DFT results

r2SCAN+rVV10, against HSE06's band edges gives the point defect H_i in AgBe2AlTe4 (silver beryllium aluminum telluride) (space group I-42m, no. 121) a donor ionization energy ΔE_D from the conduction band edge of 1.76 eV, an acceptor ionization energy ΔE_A from the valence band edge of 0.66 eV, an energy separation between the deepest defect level and the nearest band edge of 0.66 eV and a formation energy of H_i⁺ at the VBM of 1.24 eV.

r2SCAN+rVV10 predicts that the point defect H_i in zinc-blende cadmium telluride (space group F-43m, no. 216) has a binding energy E_b of one inserted H atom of -1.96 eV, a ΔV_rel(H_i) of 0.1 Å^3 and a total magnetic moment of the cell with one extra H atom relative to the pristine cell of 0.99 μ_B.